| formula | symmetry | system | functional | remark | result |
|---|---|---|---|---|---|
| monoclinic gallium oxide | - | complex formed by a Sn-for-Ga substitution and the O self-interstitial, charge 0, spin 1/2, on the Ga site with 6 O at a mean 2.00 Å, about C1 symmetry, nucleus: O with 3 Ga at 1.84 to 1.93 Å, 2.15 Å from the atom with the most spin | r²SCAN on HSE06 geometries | this charge is never the stable one | quadrupole coupling eQVzz/h of ¹⁷O 3.63 MHz; net spin on the atom (in its Voronoi cell) 0.181 electrons |
| monoclinic hafnium oxide | P21/c, #14 | complex formed by an Al-for-Hf substitution and Cu in an interstitial position, charge -1, spin 1/2, about C1 symmetry, nucleus: O with 4 Hf at 2.13 to 2.28 Å, 3.04 Å from the atom with the most spin | r²SCAN on HSE06 geometries | this charge is never the stable one | quadrupole coupling eQVzz/h of ¹⁷O -0.38 MHz; net spin on the atom (in its Voronoi cell) 0.064 electrons |
| wurtzite zinc oxide | - | Rh-for-Zn substitution, charge 0, spin 3/2, about C3v symmetry, nucleus: O with 3 Zn at 1.96 Å and 1 Rh at 2.12 Å, 2.12 Å from the atom with the most spin, mean of 3 alike | r²SCAN on HSE06 geometries | - | quadrupole coupling eQVzz/h of ¹⁷O -0.42 MHz; net spin on the atom (in its Voronoi cell) 0.157 electrons |
| alpha-quartz SiO2 | P3221 | Tc on Si's site, charge 0, spin 1/2, about C2 symmetry, nucleus: O with 2 Si at 1.61 Å, 3.95 Å from the atom with the most spin, mean of 2 alike | r²SCAN on HSE06 geometries | the ground state is unsure | quadrupole coupling eQVzz/h of ¹⁷O -5.13 MHz; net spin on the atom (in its Voronoi cell) 0.002 electrons |
| monoclinic zirconia | - | complex formed by a Ge-for-Zr substitution and a Ti-for-Zr substitution, charge +1, spin 1/2, about C1 symmetry, nucleus: O with 3 Zr at 2.06 to 2.16 Å, 2.78 Å from the atom with the most spin | r²SCAN on HSE06 geometries | a lower, rearranged state exists | quadrupole coupling eQVzz/h of ¹⁷O -0.49 MHz; net spin on the atom (in its Voronoi cell) 0.033 electrons |
| HfZrO4 | Pc | Ga on Hf's site next to Sc on Hf's site, polar orthorhombic phase, Hf and Zr in alternate (001) planes, charge -1, spin 1/2, about C1 symmetry, nucleus: O with 1 Hf at 2.03 Å, 1 Ga at 2.06 Å and 1 Zr at 2.15 Å, 2.52 Å from the atom with the most spin | r²SCAN on HSE06 geometries | this charge is never the stable one | quadrupole coupling eQVzz/h of ¹⁷O -2.04 MHz; net spin on the atom (in its Voronoi cell) 0.122 electrons |
| sapphire (alumina) | - | complex formed by a Zr-for-Al substitution and a Zr-for-Al substitution, charge +1, spin 1/2, about D3 symmetry, nucleus: O with 3 Al at 1.85 to 2.00 Å and 1 Zr at 2.02 Å, 2.02 Å from the atom with the most spin, mean of 6 alike | DD-PBE0 on HSE06 geometries | the sign means little, as η is near 1 | quadrupole coupling eQVzz/h of ¹⁷O 2.48 MHz |
| cubic Y2O3 | Ia-3 | Al on Y's site next to interstitial O, charge +1, spin 1/2, on the Y site with 6 O at a mean 2.28 Å, about C1 symmetry, nucleus: O with 1 O at 1.44 Å and 3 Y at 2.24 to 2.37 Å, 3.42 Å from the atom with the most spin | r²SCAN on HSE06 geometries | this charge is never the stable one | quadrupole coupling eQVzz/h of ¹⁷O -17.7 MHz; net spin on the atom (in its Voronoi cell) 0.059 electrons |
| hexagonal lanthanum oxide | P-3m1, #164 | Zn-for-La substitution, charge -2, spin 1/2, about Cs symmetry, nucleus: O with 4 La at 2.35 to 2.41 Å, 3.75 Å from the atom with the most spin | r²SCAN on HSE06 geometries | this charge is never the stable one | quadrupole coupling eQVzz/h of ¹⁷O -0.21 MHz; net spin on the atom (in its Voronoi cell) 0.048 electrons |
| rutile GeO2 | P42/mnm | Si on Ge's site next to a vacancy of Ge, charge -2, spin 1, about C1 symmetry, nucleus: O with 2 Ge at 1.77 to 1.78 Å, 2.91 Å from the atom with the most spin | hybrid DFT (HSE06) | the sign means little, as η is near 1 | quadrupole coupling eQVzz/h of ¹⁷O -6.86 MHz; field-gradient asymmetry η 0.95 |
| cassiterite (tin dioxide) | - | Cr-for-Sn substitution, charge +1, spin 1/2, about D2h symmetry, nucleus: O with 3 Sn at 2.04 to 2.09 Å, 3.79 Å from the atom with the most spin, mean of 4 alike | r²SCAN on HSE06 geometries | the ground state is unsure | quadrupole coupling eQVzz/h of ¹⁷O 6.44 MHz; net spin on the atom (in its Voronoi cell) 0.002 electrons |
| tetragonal strontium titanate | I4/mcm, #140 | Ru-for-Ti substitution, charge +2, spin 1, about C1 symmetry, nucleus: O with 1 Ru at 1.87 Å, 1 Ti at 2.12 Å and 3 Sr at 2.71 to 2.81 Å, 1.87 Å from the atom with the most spin | hybrid DFT (HSE06) | some of the distortion may be the host's own; the sign means little, as η is near 1 | quadrupole coupling eQVzz/h of ¹⁷O 3.10 MHz; field-gradient asymmetry η 0.98 |
| zircon-type ZrSiO4 | - | F-for-O substitution, charge 0, spin 1/2, about Cs symmetry, nucleus: O with 1 Si at 1.63 Å and 2 Zr at 2.20 to 2.26 Å, 2.26 Å from the atom with the most spin | PBEsol on HSE06 geometries | this charge is never the stable one; the sign means little, as η is near 1 | quadrupole coupling eQVzz/h of ¹⁷O 2.75 MHz |
| rutile TiO2 | P42/mnm | Ru on Ti's site, charge +1, spin 3/2, about D2h symmetry, nucleus: O with 3 Ti at 1.95 to 1.96 Å, 4.09 Å from the atom with the most spin, mean of 8 alike | r²SCAN on HSE06 geometries | - | quadrupole coupling eQVzz/h of ¹⁷O 1.32 MHz; net spin on the atom (in its Voronoi cell) 0.003 electrons |
| monoclinic IGZO | P2/m, #10 | complex formed by a N-for-O substitution and a W-for-In substitution, Ga and Zn ordered in rows, charge +1, spin 1/2, on the In site with 6 O at a mean 2.19 Å and the O site with 1 Ga and 3 In at a mean 2.15 Å, about Cs symmetry, nucleus: O with 1 W at 2.02 Å, 1 Zn at 2.04 Å and 2 In at 2.22 to 2.23 Å, 2.02 Å from the atom with the most spin, mean of 2 alike | hybrid DFT (HSE06) | sensitive to the k-mesh; the sign means little, as η is near 1 | quadrupole coupling eQVzz/h of ¹⁷O -1.20 MHz; field-gradient asymmetry η 0.93 |